We ran HSE06-D3(BJ)//r2SCAN+rVV10 on (cyclopentadienyl)tris(dimethylamido)hafnium adsorbed on a full inhibitor layer of HCOOH (bound by HCOOH + OH* → CHO2* + H2O; 6.7 per nm²), less one molecule per cell, on a-HfO₂ with an OH site density of 6.7 sites/nm² (cell footprint 1.19 nm²) (remark: not checked against measurements; one patch of a glass that a learned potential made) and found that its energy change on adsorption of the intact molecule (negative if bound) is -1.10 eV.
We ran r2SCAN+rVV10 on tricarbonyl(1,3-cyclohexadiene)ruthenium adsorbed on a full inhibitor layer of acetylacetone (enol) (bound by Hacac + NH2* → C5H7O2* + NH3; 3.4 per nm²), less one molecule per cell, on amorphous Si3N4 with 4.3 NH2 and 4.3 NH per nm² (1.16 nm² cell) (remark: not checked against measurements; one patch of a glass that a learned potential made; the slab has a lower form) and found that its energy change on adsorption of the intact molecule (negative if bound) is -0.79 eV.
We ran rev-vdW-DF2//r2SCAN+rVV10 on tetrakis(dimethylamido)molybdenum adsorbed on a full inhibitor layer of (dimethylamino)trimethylsilane (bound by SiMe3(NMe2) + H* → SiC3H9* + C2H7N; 2.8 per nm²) on a-SiO₂ with an OH site density of 4.1 sites/nm² (cell footprint 1.45 nm²) (remark: not checked against measurements; one patch of a glass that a learned potential made; the slab has a lower form) and found that its energy change on adsorption of the intact molecule (negative if bound) is -0.42 eV.
When MoCl5 adsorbed on a full inhibitor layer of HCOOH (bound by HCOOH → CHO2* + ½ H2; 7.4 per nm²) on bare W(110) surface (cell footprint 1.48 nm²) is calculated with optB88-vdW//r2SCAN+rVV10 (remark: not checked against measurements), the energy change on adsorption of the intact molecule (negative if bound) is -1.89 eV.
We ran optB88-vdW//r2SCAN+rVV10 on tetraisopropoxohafnium adsorbed on a full inhibitor layer of aniline (bound by aniline → C6H6N* + ½ H2; 5.4 per nm²), less one molecule per cell, on bare Cu(111) surface (cell footprint 1.48 nm²) (remark: not checked against measurements) and found that its energy change on adsorption of the intact molecule (negative if bound) is -1.20 eV.
We ran optB88-vdW//r2SCAN+rVV10 on N,N-dimethylaniline adsorbed on bare Ru(0001) surface (cell footprint 1.01 nm²) (remark: not checked against measurements) and found that its energy change on adsorption of the intact molecule (negative if bound) is -2.86 eV.
We ran rev-vdW-DF2//r2SCAN+rVV10 on tricarbonyl(trimethylenemethane)ruthenium adsorbed on a full inhibitor layer of ethanol (bound by EtOH + OH* → C2H5O* + H2O; 4.7 per nm²) on a-Ta₂O₅ with an OH site density of 4.7 sites/nm² (cell footprint 1.27 nm²) (remark: not checked against measurements; one patch of a glass that a learned potential made; the slab has a lower form) and found that its energy change on adsorption of the intact molecule (negative if bound) is -0.41 eV.
When GeCl4 adsorbed on bare Si0.5Ge0.5(100), with buckled dimers (p(2×2)) (1.22 nm² cell) is calculated with rev-vdW-DF2//r2SCAN+rVV10 (remark: not checked against measurements; one random arrangement of the alloy), the energy change on adsorption of the intact molecule (negative if bound) is -0.45 eV.
We ran rev-vdW-DF2//r2SCAN+rVV10 on bis(ethylbenzene)molybdenum adsorbed on a full inhibitor layer of butanal (bound by butanal → C4H7O* + ½ H2; 5.9 per nm²) on bare Mo(110) surface (cell footprint 1.54 nm²) (remark: not checked against measurements) and found that its energy change on adsorption of the intact molecule (negative if bound) is -0.57 eV.
When Mo(CO)6 adsorbed on a full inhibitor layer of 2,2,6,6-tetramethyl-3,5-heptanedione (enol) (bound by Hthd + OH* → C11H19O2* + H2O; 1.8 per nm²), less one molecule per cell, on amorphous Al2O3 with 7.2 OH per nm² (1.11 nm² cell) is calculated with ωB97M-V//r2SCAN+rVV10 (remark: not checked against measurements; one patch of a glass that a learned potential made; the slab has a lower form), the energy change on adsorption of the intact molecule (negative if bound) is -0.80 eV.
We ran ωB97M-V//r2SCAN+rVV10 on AsH3 adsorbed on Si(100) (2×1) reconstructed surface with every dimer atom capped by one H (cell footprint 1.18 nm²) (remark: not checked against measurements) and found that its energy change on adsorption of the intact molecule (negative if bound) is -0.28 eV.
We ran rev-vdW-DF2//r2SCAN+rVV10 on tetrakis(dimethylamido)zirconium adsorbed on a full inhibitor layer of bis(dimethylamino)dimethylsilane (bound by SiMe2(NMe2)2 + H* → SiC4H12N* + C2H7N; 2.3 per nm²), less one molecule per cell, on hydroxylated m-ZrO₂(1̄11) surface (4.5 bridging OH/nm²) (cell footprint 1.33 nm²) (remark: not checked against measurements) and found that its energy change on adsorption of the intact molecule (negative if bound) is -1.56 eV.
When tetrakis(dimethylamido)hafnium adsorbed on a full inhibitor layer of trimethoxy(propyl)silane (bound by Si(nPr)(OMe)3 → SiC5H13O2* + CH3O*; 1.3 per nm²) on bare C54-TiSi₂(001) slab (cell footprint 1.57 nm²) is calculated with optB88-vdW//r2SCAN+rVV10 (remark: not checked against measurements; the slab has a lower form), the energy change on adsorption of the intact molecule (negative if bound) is -1.02 eV.
We ran r2SCAN+rVV10 on (2,4-dimethylpentadienyl)(ethylcyclopentadienyl)ruthenium adsorbed on a full inhibitor layer of pyridine (bound by pyridine → C5H4N* + ½ H2; 4.5 per nm²) on bare TiN(100) surface (cell footprint 1.78 nm²) (remark: not checked against measurements) and found that its energy change on adsorption of the intact molecule (negative if bound) is -0.64 eV.
We ran rev-vdW-DF2//r2SCAN+rVV10 on trimethylaluminium adsorbed on bare Co(0001) (0.84 nm² cell) (remark: this method missed its lab check on desorption; a lower, reacted state exists; the adsorbed molecule has a nearly broken bond) and found that its energy change on adsorption of the intact molecule (negative if bound) is -1.35 eV.